Calculated properties

## amorphous As22Ge31S26Se21
r2SCAN+rVV10 results
remark: a learned potential made the glass
harmonic phonon specific heat at 100 K: 0.238 kJ/(kg K)
harmonic phonon specific heat at 150 K: 0.298 kJ/(kg K)
harmonic phonon specific heat at 200 K: 0.331 kJ/(kg K)
harmonic phonon specific heat at 250 K: 0.349 kJ/(kg K)
harmonic phonon specific heat at room temperature: 0.361 kJ/(kg K)
harmonic phonon specific heat at 400 K: 0.373 kJ/(kg K)

## amorphous Ti0.42Te0.58O2
r2SCAN+rVV10 results
remark: a learned potential made the glass
harmonic phonon specific heat at 100 K: 0.198 kJ/(kg K)
harmonic phonon specific heat at 150 K: 0.290 kJ/(kg K)
harmonic phonon specific heat at 200 K: 0.360 kJ/(kg K)
harmonic phonon specific heat at 250 K: 0.412 kJ/(kg K)
harmonic phonon specific heat at room temperature: 0.451 kJ/(kg K)
harmonic phonon specific heat at 400 K: 0.501 kJ/(kg K)

## amorphous Sb44Te56
r2SCAN+rVV10 results
remark: a learned potential made the glass
harmonic phonon specific heat at 500 K: 0.198 kJ/(kg K)
harmonic phonon specific heat at 600 K: 0.198 kJ/(kg K)

## amorphous P15Ge5Te45S35
r2SCAN+rVV10 results
remark: a learned potential made the glass; the alloy has partly unmixed
harmonic phonon specific heat at 500 K: 0.313 kJ/(kg K)
harmonic phonon specific heat at 600 K: 0.316 kJ/(kg K)